PBEsol run on monoclinic ordered Ta0.25Nb0.75Se2 (P2/m), +1.5% uniaxial deformation along [100] finished: volume = 21.4 Å³/atom
PBEsol run on fcc Ir (Fm-3m) finished: bulk modulus = 390 GPa [expt.: bulk modulus 355 GPa (fcc)]
r2SCAN run on hexagonal ordered InGa0.5Al0.5O3 (P-6m2), +2.4% uniaxial deformation along [0001] finished: hole mass (harmonic mean over directions) = 2.157 m_e
PBE+D3(BJ) run on Al2S3 (Cc) finished: volume = 20.7 Å³/atom
PBEsol run on monoclinic Ge2Bi2Te5 (Cm), under biaxial strain of +2% in the (100) plane finished: volume = 33.6 Å³/atom
PBEsol run on rhombohedral ordered Ga0.5In0.5As0.5Sb0.5 (R3m) finished: volume = 28.4 Å³/atom
PBEsol run on rhombohedral ordered Al0.2Sc0.8N (R-3m) finished: volume = 10.6 Å³/atom
PBEsol run on tetragonal GeBiAsTe4 (I-4m2), using the GeBiSbTe4 cell parameters (remark: doubtful) finished: density of states within about 0.2 eV of the Fermi level = 0.361 states/eV per atom